Calculated properties

At the TPSS level, $\mathrm{V_{Tc}}$ (q = 0) in CaTcF$_{6}$ (Fm$\bar{3}$m) (32-atom supercell, elemental reference states) (remark: doubtful: it includes the strain energy of another functional's geometry) shows a formation energy E$_{f}$ of 11.79 eV. According to PBEsol+DMFT, K8CoCuP4 (P2/m) has a maximum dynamically screened moment of a d shell in the paramagnetic state of 1.874 Bohr magnetons and a maximum short-time (τ = 0) d-shell moment of 1.992 Bohr magnetons. According to PBEsol, the (010) surface of La8CuSn2 (P-1) (19.3 Å film) has a WF of 3.20 eV. At the r2SCAN+SOC level, the (110) facet of NbW$_{2}$Mo (Fm$\bar{3}$m) (film 9.0 angstroms in thickness) shows a WF of 4.65 eV. According to r2SCAN+rVV10, $\mathrm{Bi_{In}}$ (q = 0) (site 3 of 3) in BiIn$_{3}$Sb$_{2}$Te$_{9}$ (P1) (30-atom supercell, elemental reference states) (remark: doubtful: it includes the strain energy of another functional's geometry) has a formation energy E$_{f}$ of 0.36 eV. At the r2SCAN+rVV10 level, Au$_{2}$Cu$_{2}$SnBi (I4mm) shows an enthalpy of formation of 0.00 eV/atom. According to optB88-vdW, TiTa$_{3}$Mo$_{4}$ (P4/mmm) has an electronic DOS in a window of about ±0.4 eV centered on the Fermi energy of 0.991 states/eV per atom. At the rVV10 level, a sheet of Y$_{2}$O$_{2}$BrI (P4mm) (2 layers thick) shows a conduction-band effective mass of 0.40 m_e.